Simulation summary

Formula; Space group; Method; CIELAB lightness; CIE a*; b*; C* (CIELAB color)
barium bismuth magnesium oxide Ba2BiMgO6; Fm-3m; r2SCAN; 36; -5; -7; 9